Calculated properties

| compound | symmetry | case | functional | remark | result |
|---|---|---|---|---|---|
| Ba$_{5}$P$_{3}$H | P6$_{3}$/mcm | - | r²SCAN+rVV10 | has imaginary modes; without LO-TO splitting | highest Γ-point phonon frequency 644 cm^-1 |
| Ag$_{2}$CdSiSe$_{2}$S$_{2}$ | C2 | at T = 300 K | r2SCAN | - | phononic part of the thermal conductivity 0.46 W m⁻¹ K⁻¹; isotopically pure lattice thermal conductivity 0.46 W m⁻¹ K⁻¹; lattice thermal conductivity κ$_{L}$ for 100 nm grains 0.39 W m⁻¹ K⁻¹; lattice thermal diffusivity 0.28 mm²/s; C$_{V}$ 1.60 MJ/(m³ K); specific-heat-weighted anharmonic phonon linewidth in percent of frequency 7.7 |
| CuInO(PO$_{4}$) | Pnma | - | r2SCAN | - | frequency of the highest phonon mode 1174 cm^-1; frequency of the uppermost LO branch as q → 0 1174 cm^-1; average phonon frequency 438 cm^-1; Debye temperature from the mean phonon frequency 841 K; largest phonon band gap 325 cm^-1; energy of zero-point lattice vibrations 81.5 meV per atom |
| InS | Pnnm | at T = 300 K | r2SCAN | - | median group velocity of heat-carrying phonons along the direction of highest thermal conductivity 1.5 km/s; median lifetime of heat-carrying phonons along the direction of highest thermal conductivity 33 ps |
| lizardite (Mg$_{3}$Si$_{2}$O$_{5}$(OH)$_{4}$) | P31m | - | r2SCAN | signs depend on the cell's orientation | second-order nonlinear coefficient d$_{33}$ -0.96 pm/V; second-order nonlinear coefficient d$_{11}$ -0.19 pm/V; second-order nonlinear coefficient d$_{31}$ -0.04 pm/V |
| CaZnPF | P4/nmm | - | r2SCAN | - | frequency of the highest phonon mode 431 cm^-1; frequency of the uppermost LO branch as q → 0 431 cm^-1; average phonon frequency 212 cm^-1; Debye temperature from the mean phonon frequency 407 K; largest phonon band gap 0 cm^-1; energy of zero-point lattice vibrations 39.5 meV per atom |
| Ba(XeF$_{2}$)$_{5}$(AsF$_{6}$)$_{2}$ | Fmmm | - | r2SCAN | - | ion-clamped dielectric constant 2.27; ε$_{ion}$ 3.41; real part of the refractive index 1.51; optical anisotropy Δn 0.127; below-gap reflectance 0.041; electronic polarizability α$_{e}$ 39.2 Å³ per formula unit |
| Ag$_{2}$Cu$_{2}$TiS$_{4}$ | I-42m | - | r2SCAN | signs depend on the cell's orientation | optical-phonon contribution to the Pockels tensor element r$_{63}$ 0.71 pm/V; optical-phonon contribution to the Pockels tensor element r$_{41}$ 2.06 pm/V |
| CsSi(P$_{2}$O$_{7}$)F | P2$_{1}$ | hole carriers | HSE06+SOC | The holes are so heavy that they may hop rather than move in bands, which the calculation assumes | thermopower at 900 K for a doping level of 1e+18 cm⁻³ 804 uV/K; thermopower at 900 K for a doping level of 1e+19 cm⁻³ 606 uV/K; thermopower at 900 K for a doping level of 1e+20 cm⁻³ 407 uV/K; thermopower at 900 K for a doping level of 1e+21 cm⁻³ 203 uV/K |
| LaTaO$_{4}$ | Cmc2$_{1}$ | Ta 4f7/2 XPS peak | HSE06 | - | core-level binding energy referenced to the VBM 22.50 eV |
| RbCu$_{3}$S$_{2}$ | C2/m | negative charge carriers (e⁻) | HSE06+SOC | - | peak τ-scaled power factor σS²/τ at 600 K under the constraint abs(S) ≥ 100 μV K⁻¹ 6.0 ×10¹⁰ W/(m K² s); peak τ-scaled power factor σS²/τ at 900 K under the constraint abs(S) ≥ 100 μV K⁻¹ 12 ×10¹⁰ W/(m K² s) |
| α-quartz-type GaAsO4 | P3121 | at 300 K | r2SCAN | - | frequency at 50% cumulative lattice thermal conductivity for 100 nm grains 58 cm^-1; frequency at 90% cumulative lattice thermal conductivity for 100 nm grains 152 cm^-1 |
| ZnGa$_{2}$SiAs$_{4}$ | I-42m | - | HSE06+SOC | - | n$_{i}$(900 K) 1.8e+15 per cm³ |
| double perovskite Nd$_{2}$MgIrO$_{6}$ | - | - | r²SCAN and HSE06 | - | ion-clamped dielectric constant 4.80; ε$_{ion}$ 11.4; real part of the refractive index 2.19; optical anisotropy Δn 0.067; below-gap reflectance 0.139; electronic polarizability α$_{e}$ 16.2 Å³ per formula unit |
| Ag$_{2}$Mg$_{2}$TeO$_{6}$ | C2/m | hole carriers | HSE06+SOC | - | thermopower at 900 K for a doping level of 1e+18 cm⁻³ 722 uV/K; thermopower at 900 K for a doping level of 1e+19 cm⁻³ 523 uV/K; thermopower at 900 K for a doping level of 1e+20 cm⁻³ 326 uV/K; thermopower at 900 K for a doping level of 1e+21 cm⁻³ 142 uV/K |
| Lu$_{2}$(CN$_{2}$)$_{3}$ | R-3c | negative charge carriers (e⁻) | HSE06+SOC | - | thermopower at 900 K for a doping level of 1e+18 cm⁻³ -813 uV/K; thermopower at 900 K for a doping level of 1e+19 cm⁻³ -615 uV/K; thermopower at 900 K for a doping level of 1e+20 cm⁻³ -416 uV/K; thermopower at 900 K for a doping level of 1e+21 cm⁻³ -220 uV/K |
| Hf$_{2}$NbC$_{3}$ | P-3m1 | - | r2SCAN | without LO-TO splitting | highest Γ-point phonon frequency 651 cm^-1 |
| Ta$_{3}$Sb(PO$_{4}$)$_{6}$ | R3 | - | r2SCAN | - | ion-clamped dielectric constant 3.23; ε$_{ion}$ 8.62; real part of the refractive index 1.80; optical anisotropy Δn 0.032; below-gap reflectance 0.081; electronic polarizability α$_{e}$ 50.1 Å³ per formula unit |
| CuInGa4Se8 | P-42m | - | r²SCAN+rVV10 and r²SCAN | - | average ħω_LO 27 meV |
| LaZnSn | P63/mmc | - | r2SCAN | - | orientation-averaged linear expansion coefficient α(300 K) 12.2 ×10⁻⁶ K⁻¹; direction-averaged linear thermal expansivity at 300 K from a full quasi-harmonic calculation 13.0 ×10⁻⁶ K⁻¹; Grüneisen parameter γ at 300 K 1.47; (∂P/∂T)_V at 300 K 2.3 MPa/K; volumetric expansion from zero-point vibrations relative to the static lattice 0.32 % of volume; volume V at T = 300 K 26.60 A^3/atom |
| full-Heusler Fe$_{2}$TaAl | Fm-3m | - | r2SCAN | - | frequency of the highest phonon mode 399 cm^-1; frequency of the uppermost LO branch as q → 0 391 cm^-1; average phonon frequency 257 cm^-1; Debye temperature from the mean phonon frequency 494 K; largest phonon band gap 35 cm^-1; energy of zero-point lattice vibrations 47.9 meV per atom |
| AgPtIrO$_{6}$ | P-31c | at T = 600 K | r2SCAN | metallic, and in good metals electrons carry most of the heat; the lattice part leaves out scattering by electrons, so may be too high | lattice thermal conductivity along the a axis 6.0 W m⁻¹ K⁻¹; κ$_{lat}$ (b axis) 6.0 W m⁻¹ K⁻¹; lattice thermal conductivity along [001] 1.8 W m⁻¹ K⁻¹ |
| MoO$_{2}$Br$_{2}$ | Cc | - | r²SCAN+rVV10 and r²SCAN | - | peak electromechanical coupling k² of the shear thickness mode 34.7 %; maximum effective transverse piezoelectric coefficient e$_{31}$,f 1.56 C m⁻²; maximum thin-film energy harvesting figure of merit 18.5 GPa |
| BaAg$_{2}$ZrS$_{4}$ | I222 | at T = 300 K | r²SCAN+rVV10 | - | 3rd-order/2nd-order force ratio in percent for thermal displacements with classical statistics 21; four-phonon percentage of the total scattering rate of heat-carrying phonons 23; percent of lattice heat conduction due to interband phonon tunneling 23 |